DFT results

compound; symmetry; case; theory; remark; result
C11b MoGe2; -; Cd substitutional on Ge, doped with 10% cadmium; DFT-r2SCAN; -; "lattice constant a 3.328 Å; lattice constant c 8.372 Å; mean distance from the doped site to its 10 nearest neighbours 2.797 Å; change in volume per atom 2.747 %"
Ag2TeS; Cmc21; (100) surface, 4.4 Å film; HSE12s; doubtful: this k-mesh is coarse for a metal; ionization potential 5.59 eV
Pb3Sn2S3Se2; I4mm, no. 107; -; WC; doubtful: it includes the strain energy of another functional's geometry; energy of formation -0.57 eV per atom
V2Al3; C2/m, no. 12; Ge substitutional on Al (14-fold site), doped with 5.56% germanium; DFT-r2SCAN; -; "lattice constant a 9.109 Å; lattice constant b 3.390 Å; lattice constant c 6.404 Å; mean distance from the doped site to its 14 nearest neighbours 2.856 Å; change in volume per atom -0.257 %"
Co2PtNi3Al6(100); P2/m, no. 10; 12.2 Å slab; DFT-r2SCAN; -; surface energy 1.97 J/m²
Ag3PS4; Pmn21, no. 31; Sn substitutional on Ag (site 1 of 2), 1 in every 12 substituted; DFT-r2SCAN; -; substitution energy 1.00 eV
SiSe; Cmc21, no. 36; freestanding sheet, 2-layer; rVV10; -; hole mass (harmonic mean over directions) 1.275 m_e
ilmenite-type ZnSiO3; R-3; Se substituting for Zn, 1 in 8; DFT-PBEsol; -; substitution energy 5.31 eV
CaMnSb2; P4/nmm; (100) surface, 8.6 Å film; DFT-PBEsol; not the ground state; "density of states within about 0.2 eV of the Fermi level 0.688 states/eV per atom; spin polarisation near the Fermi level 0.25 %; largest spin moment on one atom 2.800 μB"
KAgC2; P42/mmc, no. 131; -; rMS-RPBEl; -; calculated band gap 2.80 eV
CaZn3Ge2; C2/m; (001) surface, 13.5 Å film; DFT-r2SCAN; -; "mean distance to the nearest neighbour 2.625 Å; distance between the film's outermost nuclei 12.18 Å; shortest distance between two atoms 2.497 Å"
ZrNbCGe(11-20); P-3m1, no. 164; 6.5 Å slab; DFT-PBEsol; -; surface energy 2.40 J/m²